Computed values

Compound  Symmetry  System  Functional  Remark  Result
SrSnGeO5  C2/c  Bi substituting for Ge, 1 in 4  sX-LDA  doubtful  theoretical widest gap near the Fermi level 1.179 eV
Na2TiO3(001) surface  C2/c, No. 15  film 10.0 angstroms in thickness  DFT (LDA)  doubtful: it includes the strain energy of another functional's geometry  surface energy 1.11 J/m²
Cd3S2Te  Imm2  (100) surface, 8.5 Å film  PBEsol+D3(BJ)  -  electron affinity 4.17 eV
orthorhombic copper germanate  Pmma, No. 51  F atom occupying an O lattice site (3-fold site), 1/18 substitution  r2SCAN+rVV10  not the ground state  net spin moment of the cell 5 μB; largest spin moment on one atom 0.702 μB
epsilon-molybdenum trioxide  -  Sn atom occupying a Mo lattice site, 1/8 substitution  r2SCAN+rVV10  -  net spin moment of the cell 2 μB; largest spin moment on one atom 0.860 μB
ZrTa2Al4  I4/mmm  neutral Al-on-Zr antisite, 28-atom cell  DFT-r2SCAN  -  mean outward shift of the defect site's first shell of neighbours -0.060 Å; largest shift of a host atom 0.170 Å
BaCaO2(010) surface  Pnma, No. 62  film 7.3 angstroms in thickness  rigid-ion Morse (force field)  -  surface energy 1.10 J/m²
Mn2Zn5  -  thin film exposing the (001) face, ~10 Å slab cut parallel to {11-23} of the hexagonal parent structure, with Fe occupying the outermost Mn sites  DFT-HSE06  -  density of states within about 0.2 eV of the Fermi level 0.295 states/eV per atom; spin polarisation near the Fermi level -13.64 %; largest spin moment on one atom 4.039 μB
LaZnAsN(11-20) surface  P6_3mc, No. 186  film 10.0 angstroms in thickness  DFT-r2SCAN  -  surface energy 0.77 J/m²
zinc peroxide  Fm-3m, No. 225  -  WC  -  density of states within about 0.4 eV of the Fermi level 1.147 states/eV per atom
Rh8Co  I4/mmm, No. 139  -  DFT-r2SCAN  not the ground state  lattice constant a 8.011 Å; lattice constant c 3.781 Å; density 12.07 g/cm³; mean distance to the nearest neighbour 2.646 Å; shortest distance between two atoms 2.637 Å
TaNbWMo(110) surface  P4mm, No. 99  film 11.3 angstroms in thickness  DFT (LDA)  -  density of states within about 0.2 eV of the Fermi level 0.830 states/eV per atom
CaRh2GaSi  I4mm, No. 107  Al atom occupying a Ga lattice site, 1/5 substitution  DFT-PBEsol  -  substitution energy -0.03 eV
Heusler FeCo2Ge  Fm-3m  Si substituting for Ge, 1 in 8  PBEsol+DMFT  -  largest lasting moment of a d shell in the paramagnet 2.544 μB; largest instantaneous moment of a d shell 2.736 μB
La2C2O(010) surface  C2/c, No. 15  film 6.4 angstroms in thickness  DFT (LDA)  -  density of states within about 0.2 eV of the Fermi level 0.496 states/eV per atom
CrPd2Au6(001) surface  C2/m, No. 12  film 18.2 angstroms in thickness  TM  not the ground state  density of states within about 0.2 eV of the Fermi level 0.506 states/eV per atom; spin polarisation near the Fermi level 33.45 %; largest spin moment on one atom 3.550 μB